Computed values

chalcopyrite CuAlSe2 by HSE => mean electron effective mass 0.16 electron masses
CH7N7O4 (space group Pc) by DFT-LDA (remark: doubtful) => mean electron effective mass 7.10 electron masses
YBr3 (space group Pmmn) by GGA-PBEsol => mean electron effective mass 0.82 electron masses
Li2MgCdP2 (space group P-4m2) by rMGGAC => mean electron effective mass 0.32 electron masses
ScCsSe2 (space group R-3m) by PBEsol+SOC => mean electron effective mass 0.49 electron masses
SeOH2 (space group Pca21) by TASK => mean electron effective mass 0.72 electron masses
BScN2 (space group P-3m1) by rev-vdW-DF2 (remark: doubtful: the gap is so narrow that the bands may be inverted) => mean electron effective mass 0.69 electron masses
PtSeBr (space group C2/m) by r²SCAN => mean electron effective mass 0.47 electron masses
PbCdF4 (space group P4/mmm), at 5 GPa by GGA-PBEsol => mean electron effective mass 0.45 electron masses
C5H5I3GaN (space group P21/c) by HSE06+D3(BJ) (remark: doubtful) => mean electron effective mass 8.21 electron masses
ZrS3 (space group P21/m), +2.25% shear strain between [001] and [010] by HSE06+D3 => mean electron effective mass 0.70 electron masses
InSeO3F (space group P-1) by GGA-PBEsol => mean electron effective mass 0.71 electron masses
ScBiS3 (space group R3c), -1% biaxial strain in the (0001) plane by r²SCAN => mean electron effective mass 0.70 electron masses
RbKTiCl6 (space group I-4), on the lattice of RbKZrCl6 by GGA-PBEsol (remark: doubtful) => mean electron effective mass 2.76 electron masses
LaFI2 (space group R3m) by rev-vdW-DF2 (remark: doubtful: two programs disagree under rev-vdW-DF2) => mean electron effective mass 1.59 electron masses
MoAsF6 (space group R-3) by mBJ => mean electron effective mass 0.93 electron masses
NaAg3TiTe4 (space group P-43m) by PBEsol+SOC => mean electron effective mass 1.54 electron masses
NaZrPO5 (space group C2/c), +3.6% biaxial strain in the (001) plane by GAM (remark: doubtful) => mean electron effective mass 1.79 electron masses
NiAs-type BaO by GLLB-SC => mean electron effective mass 0.56 electron masses [measured: BaO (phase not stated): electron mass 0.86 m_e (500 to 700 K, polaron, Hall mobility)]
In2Al3AsP4 (space group R3m), +1.6% biaxial strain in the (0001) plane by HSE => mean electron effective mass 0.35 electron masses
IrSbP (space group P21/c), +1.6% biaxial strain in the (001) plane, other dimensions held by HSE => mean electron effective mass 0.40 electron masses
urea phase IV (CH4N2O), at 2 GPa by rVV10 => mean electron effective mass 1.78 electron masses
BeIn2SiN4 (space group I-42m) by MS1 => mean electron effective mass 0.20 electron masses
Na2ScInCl6 (space group R3), +2.25% uniaxial strain along [1-100] by GGA-PBEsol (remark: doubtful) => mean electron effective mass 4.84 electron masses